First-principles data

We ran r2SCAN+rVV10 on C15H5BBr6F2N2 (C2/c, no. 15) and found that its 2p-projected electron count per N site in the occupied bands is 3.5, its mean energy of the filled nitrogen 2p states measured from the valence band edge is -6.11 eV, its 4p-projected electron count per Br site in the occupied bands is 4.9, its mean energy of the filled bromine 4p states measured from the valence band edge is -3.08 eV, its 2p-projected electron count per F site in the occupied bands is 5.5 and its mean energy of the filled fluorine 2p states measured from the valence band edge is -5.00 eV.
We ran r2SCAN+rVV10 on C10H14B2CdCl4N2O4 (P-1, no. 2) and found that its 2p-projected electron count per B site in the occupied bands is 1.3, its mean energy of the filled boron 2p states measured from the valence band edge is -5.41 eV, its 2p-projected electron count per C site in the occupied bands is 2.8, its mean energy of the filled carbon 2p states measured from the valence band edge is -5.19 eV, its 2p-projected electron count per O site in the occupied bands is 4.9 and its mean energy of the filled oxygen 2p states measured from the valence band edge is -4.54 eV.